{"compound": "La3PdPt2Sn3", "space_group": "P-62m", "method": "r2SCAN", "net magnetic moment [μB/atom]": 0.0}
{"compound": "As2P2S4", "space_group": "P21/c, No. 14", "method": "r2SCAN", "net magnetic moment [μB/atom]": 0.0}
{"compound": "Sr2NiZrO6", "space_group": "I4/m", "method": "r2SCAN", "density [g/cm³]": 5.80, "cohesive energy [eV/atom]": 5.82}
{"compound": "CaCdN", "space_group": "P4/nmm, No. 129", "method": "r2SCAN", "net magnetic moment [μB/atom]": 0.0}
{"compound": "LiAs (lithium monoarsenide)", "space_group": "P21/c, No. 14", "method": "an optimally tuned hybrid with spin-orbit coupling", "computed band gap [eV]": 1.0}
{"compound": "C14 Laves phase Au2K", "method": "r2SCAN", "density [g/cm³]": 10.51, "energy above competing phases [meV/atom]": -1, "cohesive energy [eV/atom]": 2.90, "states at Fermi level [per eV per atom]": 0.23}
{"compound": "Na2PdS2", "space_group": "C2/m, No. 12", "method": "r2SCAN+rVV10", "formation energy [eV/atom]": -1.0}
{"compound": "BeClLi2P", "space_group": "P4/nmm, No. 129", "method": "r2SCAN", "net magnetic moment [μB/atom]": 0.0}
{"compound": "PbTiO3 (PTO)", "space_group": "Cmcm, No. 63", "method": "r2SCAN", "electronic permittivity": 7.13, "measured": "PbTiO3 (P4mm): electronic permittivity 7 (300 K)"}
{"compound": "V6OsPd", "space_group": "Pm-3", "method": "PBEsol with the coupling to phonons", "Sommerfeld coefficient γ [mJ/(mol K²)]": 15.19}
{"compound": "calcite-type cadmium carbonate", "method": "r2SCAN", "density-of-states mass of the electrons [mₑ]": 0.68, "electron mass in the lightest direction [mₑ]": 0.45, "electron mass in the heaviest direction [mₑ]": 1.64, "electrons' distance to the next band at their edge [eV]": 1.50, "density-of-states mass of the holes [mₑ]": 5.13, "hole mass in the lightest direction [mₑ]": 1.49}
{"compound": "gamma-FeH2Ti", "space_group": "Cmmm, No. 65", "method": "r2SCAN", "largest atomic moment [μB]": 1.71, "magnetisation [T]": 0.00, "size of the spin polarisation at Fermi level [%]": 0.0, "lead of parallel spins over the best other order [meV per magnetic atom]": -108}
{"compound": "Sr2O(CN2)", "space_group": "R-3m", "method": "r2SCAN, of the electrons alone, at long wavelengths", "refractive index": 1.802, "birefringence": 0.259}
{"compound": "CdIn2Te3", "space_group": "P3m1, No. 156", "method": "r2SCAN with spin-orbit coupling", "band gap with spin-orbit coupling in r2SCAN [eV]": 0.27}
{"compound": "BaCl6Zr", "space_group": "R-3, No. 148", "method": "HSE06", "computed band gap [eV]": 4.9}
{"compound": "Mg2PdPt4Zn3", "space_group": "Pmm2, No. 25", "method": "r2SCAN", "volume [Å³/atom]": 15}
{"compound": "CsK4LiSb2", "space_group": "P63/mmc", "system": "gap: G0W0, wavelength: 589, thickness: 50", "method": "r2SCAN+rVV10", "computed Kane energy of the transition across the least direct gap [eV]": 0.00}
{"compound": "Ge3Pt2Zn", "space_group": "P-4m2, No. 115", "method": "PBEsol", "logarithmic mean energy of the phonons that couple [meV]": 10.1, "London penetration depth without defects [nm]": 45, "coherence length without defects [nm]": 1674, "product of λ and the phonons' mean square energy [meV²]": 97}
{"compound": "B2 AuYb", "method": "isotropic Eliashberg theory in PBEsol", "superconducting temperature by isotropic Eliashberg theory [K]": 0.0}
{"compound": "Bi2BrSiY4", "space_group": "I4/mmm, No. 139", "method": "r2SCAN", "formation energy [eV/atom]": -1.1}
{"compound": "As2CoMn", "space_group": "P-3m1, No. 164", "method": "r2SCAN", "largest atomic moment [μB]": 3.74, "magnetisation [T]": 0.81, "size of the spin polarisation at Fermi level [%]": 51, "lead of parallel spins over the best other order [meV per magnetic atom]": 52}
{"compound": "HgPd2Zn", "space_group": "P4/mmm, No. 123", "method": "PBEsol", "phonon-limited resistivity at 300 K [μΩ cm]": 4}
{"compound": "CuGeO7Tb3", "space_group": "P63, No. 173", "method": "HSE06", "remark": "4f levels left out", "computed least direct gap [eV]": 3.55}
{"compound": "LiCaFeN2", "space_group": "C2/m", "method": "r2SCAN", "mean electron effective mass [m_e]": 2.23}